Calculated properties

According to HSE06 hybrid DFT, the Clᵢ defect in zinc-blende BP (q = +1) (remark: from a small supercell, whose images affect the defect strongly) has an on-site force constant of Cl along the softest direction of 3.4 eV/Å², a Cl self-force constant in the principal direction of intermediate stiffness of 18.1 eV/Å² and a maximum principal value of the onsite force-constant tensor Φii of the chlorine atom of 48.4 eV/Å².